DFT results

With DFT (r2SCAN), we obtain for TaMnIrAl [F-43m] an avg. Bader charge (Ta) of 1.33 e, an avg. Bader charge (Mn) of -0.40 e, an avg. Bader charge (Ir) of -2.91 e and an avg. Bader charge (Al) of 1.99 e.